Computed values

RPBE run on B at a (10-13)[1-210] STGB in hcp Ru, areal solute density 1.5 atoms/nm² (remark: the same calculation in r2SCAN missed its lab check) finished: segregation energy at the most favorable segregation site, referenced to the lowest-energy bulk Ru site (negative means segregation is favorable) = -1.81 eV